Simulation summary

| formula | symmetry | theory | result |
|---|---|---|---|
| Fe₄Al₂C | I4₁/amd | r2SCAN meta-GGA | interband ε2 (3 eV) 14; interband ε2 (5 eV) 10 |
| Sc3Mg3CuGe2 | P-62m | r2SCAN meta-GGA | interband ε2 (0.5 eV) 12; interband ε2 (0.75 eV) 19; interband ε2 (1 eV) 36; interband ε2 (1.25 eV) 28; interband ε2 (1.5 eV) 25; interband ε2 (2 eV) 30 |